First-principles data

Calculations on Si-substituted Pca2₁ HfO2, 6.25% of cation sites ((001) film, +1% biaxial strain, one Hf30Si2O64 SQS) with LDA (remark: not checked against measurements; the polar phase is strongly distorted) yield an a-axis length of 5.259 Å, a cell length b of 4.998 Å and a c lattice parameter of 4.949 Å.

With r2SCAN+rVV10, we obtain for the reaction C6H18NSi2* + H2O → SiMe3(NHSiMe3) + OH* at a full inhibitor layer of hexamethyldisilazane (bound by SiMe3(NHSiMe3) → Si2C6H18N* + ½ H2; 2.0 per nm²) on pristine W(110) (slab cell with a surface area of 1.48 nm²) (remark: some of the layer's molecules broke further as it was packed) a net Bader charge of the reacting C atom at the TS of -1.26 e, a net Bader charge of the reacting N atom at the TS of -2.01 e, a net Bader charge of the reacting O atom at the TS of -1.23 e and a net Bader charge of the reacting H atom at the TS of 0.54 e.

Calculations on Co/Si-terminated CoSi2(110) with an adlayer of N atoms (lateral cell area: 1.21 nm²) with RPBE//rev-vdW-DF2 (remark: not checked against measurements; lies above a mixture of thinner and denser layers in rev-vdW-DF2) yield an integral formation energy per adsorbate at 2.5 nm⁻², referred to gaseous N2 of 0.08 eV.

With LAK on r2SCAN geometries, we obtain for an O atom (bonded to 2 Ga and 2 Zn; 3.58 Å from the defect) at interstitial H (charge +1; as a hydroxyl; nearest metals Zn at 2.5 Å, In at 2.7 Å, Ga at 2.8 Å, Ga at 3.0 Å and In at 3.1 Å) in amorphous In-Ga-Zn oxide (In:Ga:Zn = 3:1:2) (remark: such values missed their lab check; a learned potential made the glass; the structure isn't a minimum in HSE06) a ¹⁷O quadrupole coupling constant (C_Q) of 3.03 MHz.

With CCSD(T)//ωB97X-D3(BJ), we obtain for F⁻ production by DEA to gas-phase GeOF with GeO as the neutral fragment (remark: not checked against measurements) a thermochemical onset at 0 K of -0.87 eV.

With DD-PBE0, we obtain for an interstitial O2 molecule in amorphous In2O3 (at a site beside a void where it rests at charge 0 as a triplet O2 molecule, with O bonded to In at 2.50 Å, and O bonded to no metal) (remark: a learned potential made the glass; not checked against measurements, and a related check on crystals missed; one site in one model; includes a lasting rearrangement of the glass) a trap depth E_c − E_t (0/−2) of 0.88 eV and a trap depth E_c − E_t (−1/−2) of 0.42 eV.

With ωB97M-V//ωB97X-D3(BJ), we obtain for gaseous Fe(dmbd) (name: (2,3-dimethylbutadiene)iron) (remark: spin-contaminated) a C 2p AO contribution to the ionized MO (vertical ionization) of 50 %, a Fe 4s AO contribution to the ionized MO (vertical ionization) of 38 %, a H 1s AO contribution to the ionized MO (vertical ionization) of 5 % and an RMS radius of the orbital vacated by vertical ionization of 2.2 Å.

With HSE06 (partly with r2SCAN force constants) + T-matrix and Boltzmann transport, we obtain for B on Al's site in wurtzite AlN [P63mc] (neutral, 1e20 defects/cm³, averaged over directions) (remark: the same calculation in r2SCAN missed its lab check) a lattice thermal conductivity at 300 K with a boundary scattering length of 20 nm of 31.6 W/m·K, a lattice thermal conductivity at 300 K with a boundary scattering length of 100 nm of 76.9 W/m·K and a lattice thermal conductivity at 300 K with a boundary scattering length of 1000 nm of 160 W/m·K.

Calculations on a C atom (in a molecule with no bond to the surface; bonded to 3 C and Ru; one of 3 alike) of intact adsorbed (2,4-dimethylpentadienyl)(ethylcyclopentadienyl)ruthenium on α-cristobalite SiO2(101) with 4.9 single silanols per nm² (coverage 0.61 per nm²) with r2SCAN+rVV10 yield a shortest C–C bond of 1.43 Å, a maximum C–C bond length of 1.50 Å, a r(C-Ru) of 2.17 Å and a perpendicular height above the outermost heavy atom of the adsorbate-free substrate of 2.4 Å.

Calculations on an In atom (neighbours O at 2.03, 2.10, 2.13, 2.13 and 2.30 Å; nearest metal Ga at 2.89 Å; 2.46 Å from the defect) at interstitial H (charge +1; as a hydroxyl; nearest metals In at 2.5 Å, Ga at 2.5 Å, Zn at 2.5 Å, In at 2.5 Å and In at 3.0 Å) in amorphous InGaZnO4 (a-InGaZnO4) with HSE06 ΔSCF on r2SCAN geometries (remark: not checked against measurements; a learned potential made the glass; without the cell's charged background, about 0.2 eV higher per unit of positive charge) yield an In 3d XPS binding energy shift vs. the mean over In atoms in the defect-free film of 0.27 eV.

Calculations on heavily thallium-doped germanium (Fd-3m, 3.12% of sites substituted, 1.4×10²¹ cm⁻³) (neutral dopants arranged periodically, fixed undoped r2SCAN cell, without spin-orbit interaction, E_c evaluated at L) with r2SCAN (remark: not checked against measurements) yield a valence-band shift ΔE_v relative to the undoped crystal, aligned at the host cores of 0.266 eV, a Bloch character retained by the valence band edge of 88 %, a projection of the VBM state onto Tl of 6.5 %, an energy shift of the bottom of the conduction band on doping, with the cores of the host atoms lined up of 0.102 eV, a retained spectral weight at the conduction band minimum (CBM) of 92 % and a percentage contribution of thallium to the conduction band minimum (CBM) of 1.9 %.

With transition-state theory on rev-vdW-DF2//r2SCAN+rVV10, we obtain for the reaction Hf(OiPr)4 → Hf(OiPr)3* + OiPr* (Hf(OiPr)4 = tetraisopropoxohafnium) on pristine Ru(0001) (1.57 nm² periodic slab, gas held at 10 Pa) (remark: this method missed its lab check on sticking probabilities; the product can fall back, so it assumes a further step that takes 1 s; the saddle may be that of another motion) a log10 of the net rate per site in s⁻¹ at 150 °C, ignoring competing reactions of 0.5, a log10 of the net rate per site in s⁻¹ at 250 °C, ignoring competing reactions of 0.6, a log10 of the net rate per site in s⁻¹ at 350 °C, ignoring competing reactions of 0.8 and a log10 of the net rate per site in s⁻¹ at 450 °C, ignoring competing reactions of 0.8.

With RPBE-D3//r2SCAN+rVV10, we obtain for iPrOH adsorbed on a free monolayer of h-BN (non-dissociative adsorption, θ = 0.74 nm⁻²) (remark: not checked against measurements) an adsorbate binding energy E_b (more negative = stronger binding) of -0.27 eV.

Calculations on an interstitial W atom in rhombohedral AlF3 with r2SCAN (remark: this charge state isn't settled) yield a shortest W–F bond length, q = +5 of 1.93 Å, a shortest W–F bond length, q = +4 of 1.98 Å, a shortest W–F bond length, q = +3 of 2.08 Å, a shortest W–F bond length, q = +2 of 2.04 Å, a shortest W–F bond length, q = +1 of 2.12 Å and a shortest W–F bond length, q = 0 of 2.02 Å.

With HSE06, we obtain for the H-O pair (H_{i}–O_{i}) in α-Al2O3 [#167] (charge 0, spin 1/2, about C1 symmetry, nucleus: Al with 6 O at 1.84 to 2.06 Å, 1.89 Å from the atom with the most spin) (remark: this charge is never the stable one; the isotropic part lacks core polarization) a ²⁷Al isotropic hyperfine coupling constant of -12.9 MHz and a ²⁷Al dipolar hyperfine coupling b (A_∥ = a_iso + 2b) of 0.82 MHz.

With rev-vdW-DF2, we obtain for an ordered monolayer of the phosphonic acid C11H26NO3P (R-PO(OH)2 → RPO3H* + H*, R = 11-aminoundecyl, H* on a surface anion) on unfunctionalized Cu2O(111) (packing density 4.84 molecules/nm², 3 per supercell) (remark: a non-stoichiometric surface may be more stable; not every molecule is bonded to the surface; protons moved, so the layer isn't quite the equation's product; includes a rearrangement of the surface) a n(gauche) for the tail bonds of 0 per cell, a number of adsorbate–surface bonds averaged over the molecules of 0.67 per molecule and a mean bonding distance between oxygen in the molecule and copper in the surface of 1.89 Å.